Crystal & Symmetry & Case & Functional & RPA-corrected E$_{vac}$ (most electronegative element) [eV] \\
\hline
monticellite (CaMgSiO4) & Pnma & neutral O vacancy & r2SCAN with the RPA's correction & 6.34 \\